Computed values

With r2SCAN+rVV10, we obtain for a surface O atom (bonded to Si, and to Si of the adsorbate; level with the adsorbate-free surface's top heavy atom) beside the adsorbed product of the step O-SiH2(NEt2)* + O3 → O-SiH2(NEtCHMe-OOOH)* (earlier: SiH2(NEt2)2 binds at O-H and loses NEt2 as HNEt2) on OH-terminated α-cristobalite SiO2(101) bearing 4.9 single Si–OH groups per square nanometer (coverage 0.61 per nm²) (remark: the product may have lower forms) a r(O-Si) of 1.60 Å and a d(O–Si_ads) of 1.63 Å.